r²SCAN+rVV10 predicts that an inhibitor layer of acetic acid (bound by AcOH + OH* → C2H3O2* + H2O) on amorphous MoO3 with 4.1 OH per nm² (a model of molybdenum's native oxide) (1.46 nm² cell, 0.7 molecules per nm²) (remark: one patch of a glass that a learned potential made) has a mean surface-adsorbate O-Mo bond length of 2.21 Å, a mean charge of a molecule's largest adsorbed fragment from Bader analysis of -0.60 e and a Δμ_z of the cell relative to the uninhibited surface, with z along the outward normal and positive meaning positive end outward of 0.33 e Å.

r²SCAN+rVV10 gives an inhibitor layer of phenol (bound by phenol → C6H5O* + ½ H2) on clean Mo(110) (supercell area 1.54 nm², surface density 0.7 molecules per nm²) a mean surface-adsorbate O-Mo bond length of 2.26 Å, a mean surface-adsorbate C-Mo bond length of 2.41 Å, a mean charge of a molecule's largest adsorbed fragment from Bader analysis of -1.69 e and a Δμ_z of the cell relative to the uninhibited surface, with z along the outward normal and positive meaning positive end outward of 0.41 e Å.